Crystal, System, Theory, Remark, d_min(Ti-Si) at the antisite atom [angstrom], d_min(Ti-Ti) from the antisite atom [angstrom], Bader charge of the antisite Ti atom [e], Hirshfeld local moment of the Ti antisite [μ_B], Voronoi volume at the Ti antisite site [Å3]
substitutional Ti_Si at the coincidence-site interface of C54-structure TiSi2(001) with wurtzite-structure AlN(000-1) terminated by N, "most stable site, one antisite atom per 0.79 nm², matched at 4:9 surface cells, rotated by 0.1°, AlN strained by 2.5% and 1.9%, with a the shortest axis and c the longest", r2SCAN, "an idealized interface, with no sites tried inside the AlN", 2.64, 2.81, 1.21, 0.00, 16.1